Computed values

NiCp(NO) adsorbed on Al/Ni-terminated NiAl(110) precovered with 12.8 Al per nm², 0.94 nm² cell by rev-vdW-DF2 (remark: the surface itself rearranges) => minimum adsorbate–surface Ni–Al distance 2.40 Å, minimum adsorbate–surface C–Al distance 2.13 Å, minimum adsorbate–surface N–Al distance 1.96 Å, minimum adsorbate–surface O–Al distance 1.78 Å, maximum C–C bond distance in the adsorbate 1.47 Å, intra-adsorbate Ni–C bond length 2.30 Å